RhGaSb (rhodium gallium antimonide) (F-43m) / vdW-DF-C09 / density of states within about 0.4 eV of the Fermi level: 0.404 states/eV per atom
Fe6GeSi (P4/mmm) / OFR2 / density of states within about 0.4 eV of the Fermi level: 0.721 states/eV per atom / spin polarisation near the Fermi level: -41.90 % / largest spin moment on one atom: 2.193 μB
Hf-Ti-Rh compound Hf2Ti3Rh (R-3m) / DFT (LDA) / density of states within about 0.4 eV of the Fermi level: 1.254 states/eV per atom
Ta4Mo2C5 (C2) / DFT-PBEsol / density of states within about 0.4 eV of the Fermi level: 0.384 states/eV per atom / energy of mixing from Mo6C5 and Ta6C5 in the C2/m structure: -11.35 meV/atom
Sr4HfCoO8 (strontium hafnium cobalt oxide) (Cmmm), neutral V_Sr center (site 2 of 2), 28-atom cell / DFT-PBEsol / density of states within about 0.4 eV of the Fermi level: 0.439 states/eV per atom / spin polarisation near the Fermi level: -71.90 % / net spin moment of the cell: 4 μB / largest spin moment on one atom: 1.157 μB
TiRh2Ni (P4/mmm) / BEEF-vdW / density of states within about 0.4 eV of the Fermi level: 0.979 states/eV per atom
Y-Ti-Nb-Ir compound YTiNbIr2 (I-4m2), Ni_Ir center, 1 in 10 / DFT-PBEsol / density of states within about 0.4 eV of the Fermi level: 0.690 states/eV per atom
Al5Ge (aluminum germanide) (Cmmm), neutral V_Ge center, 36-atom cell / r2SCAN+SOC / density of states within about 0.4 eV of the Fermi level: 0.393 states/eV per atom
Ir-Pt-Al compound IrPt2Al3 (Fmmm) / rev-vdW-DF2 / density of states within about 0.4 eV of the Fermi level: 0.221 states/eV per atom
RbYbO2 (R-3m), S substituting for O, 1 in 14 / DFT-PBEsol / density of states within about 0.4 eV of the Fermi level: 2.880 states/eV per atom
Fe6SiSnGe (P-6) / SCAN / density of states within about 0.4 eV of the Fermi level: 0.497 states/eV per atom / spin polarisation near the Fermi level: -58.71 % / largest spin moment on one atom: 2.529 μB / energy of mixing from Fe6SiGe2 and Fe6SiSn2 in the P-62m structure: 6.313 meV/atom
LiNi2Si (lithium nickel silicide) (Fm-3m), Ga_Si center, 1 in 8 / DFT-PBEsol / density of states within about 0.4 eV of the Fermi level: 0.543 states/eV per atom
Ca-Mg-Zn compound Ca2Mg3Zn (R-3m) / r2SCAN+SOC / density of states within about 0.4 eV of the Fermi level: 0.603 states/eV per atom
TiTa2C2 (C2/c) / DFT-r2SCAN / density of states within about 0.4 eV of the Fermi level: 0.478 states/eV per atom
YbNi2Si2 (ytterbium nickel silicide) (I4/mmm), Pt_Ni center, 1 in 10 / DFT-HSE06 / density of states within about 0.4 eV of the Fermi level: 0.499 states/eV per atom
Ir2NiO6 (P42/mnm) / HSE12s / density of states within about 0.4 eV of the Fermi level: 0.212 states/eV per atom / spin polarisation near the Fermi level: 60.35 % / largest spin moment on one atom: 1.748 μB
BaSn2Ge2 (barium tin germanide) (I4/mmm), Cs_Ba center, 1 in 5 / DFT-r2SCAN / density of states within about 0.4 eV of the Fermi level: 0.354 states/eV per atom
YAl4Sn (F-43m) / HISS / density of states within about 0.4 eV of the Fermi level: 0.457 states/eV per atom
Li2SrAg2P2 (lithium strontium silver phosphide) (R-3m), Si_P center, 1 in 8 / DFT-PBEsol / density of states within about 0.4 eV of the Fermi level: 0.154 states/eV per atom
WSnS3Se (Pmm2) / HSE03 / density of states within about 0.4 eV of the Fermi level: 0.295 states/eV per atom
Sc2Rh5B2Ge (P4/mbm), Ta_Sc center, 1 in 8 / DFT-HSE06 / density of states within about 0.4 eV of the Fermi level: 0.206 states/eV per atom
SnSi2Ge3 (P2_1), neutral V_Ge center (next to 3 Si and 1 Sn), 24-atom cell / DFT (LDA) / density of states within about 0.4 eV of the Fermi level: 0.214 states/eV per atom
Hf2GaN (hafnium gallium nitride) (R-3m), Ta_Hf center, 1 in 14 / r2SCAN+rVV10+SOC / density of states within about 0.4 eV of the Fermi level: 0.333 states/eV per atom
L12 NbRu3 (Pm-3m) / revTPSS / density of states within about 0.4 eV of the Fermi level: 1.117 states/eV per atom
Sr-Ga-Bi compound Sr5Ga5Bi (P-6m2) / r2SCAN+SOC / density of states within about 0.4 eV of the Fermi level: 0.257 states/eV per atom
W2Cr2CN3 (P-6m2), neutral C vacancy, 32-atom cell / DFT-PBEsol / density of states within about 0.4 eV of the Fermi level: 0.528 states/eV per atom
Sc-Ru-Ni compound Sc3Ru2Ni (P4/mmm), neutral Sc_Ru center, 24-atom cell / DFT-r2SCAN (remark: doubtful) / density of states within about 0.4 eV of the Fermi level: 0.466 states/eV per atom
MnHfAs2 (manganese hafnium arsenide) (P-3m1), neutral V_Mn center, 32-atom cell / r2SCAN+rVV10 / density of states within about 0.4 eV of the Fermi level: 0.297 states/eV per atom / spin polarisation near the Fermi level: 8.68 % / net spin moment of the cell: 28.05 μB / largest spin moment on one atom: 4.126 μB
Ca2Pd4InSb3 (calcium palladium indium antimonide) (P-4m2), neutral Ca_Pd center (site 2 of 3), 30-atom cell / DFT-r2SCAN / density of states within about 0.4 eV of the Fermi level: 0.416 states/eV per atom
Pt4SSe6Te (Cm), neutral V_Pt center (site 3 of 4), 24-atom cell / HISS (remark: doubtful: a missing or small moment may come from starting with too little spin, or none) / density of states within about 0.4 eV of the Fermi level: 0.374 states/eV per atom
VNi2Zn (P4/mmm) / DFT-PBEsol / density of states within about 0.4 eV of the Fermi level: 0.704 states/eV per atom
Ti-Nb-Ru-Al compound TiNb2Ru4Al (R-3m), Pb_Al center, 1 in 4 / r2SCAN+rVV10 / density of states within about 0.4 eV of the Fermi level: 0.678 states/eV per atom